[r2SCAN+rVV10] clean Cu(111), inhibitor layer of aniline (bound by aniline → C6H6N* + ½ H2), 1.48 nm² cell (remark: this method missed its lab check on layers' densities and losses): coverage-dependent reaction energy per added molecule (0 to 0.7 molecules per nm²) = -0.46 eV, coverage-dependent reaction energy per added molecule (0.7 to 1.3 molecules per nm²) = -0.41 eV, coverage-dependent reaction energy per added molecule (1.3 to 2 molecules per nm²) = -0.35 eV, coverage-dependent reaction energy per added molecule (2 to 2.7 molecules per nm²) = -0.47 eV, coverage-dependent reaction energy per added molecule (2.7 to 3.4 molecules per nm²) = -0.28 eV, coverage-dependent reaction energy per added molecule (3.4 to 4 molecules per nm²) = -0.49 eV